Within DFT-PBEsol, Tl2ZrF6 (P-3m1) is found to have a cell volume per atom of 17.3 Å³/atom.
MnPt8 (I4/mmm) (+2.25% shear strain between [100] and [001]) was studied in hybrid DFT (HSE06), where its density of electronic states g(E) within roughly 0.2 eV on either side of the Fermi level equals 0.554 states/eV per atom, its spin polarization near E_F equals 1.33 % and its largest single-site spin moment (m_max) equals 4.321 μB.
trigonal Hf5FeS6 (No. 162) was studied in DFT (r2SCAN) (remark: not the ground state), where its density equals 9.430 g/cm3, its average nearest-neighbor distance ⟨d_NN⟩ equals 2.577 angstrom, its cell parameter a equals 5.806 angstrom, its c equals 6.880 angstrom, its avg. distance from Hf to its 6 NNs equals 2.594 angstrom and its avg. distance from Fe to its 6 NNs equals 2.564 angstrom.
Within HSEsol+SOC, BaPdSn (P63/mmc) is found to have a cell volume per atom of 29.6 Å³/atom.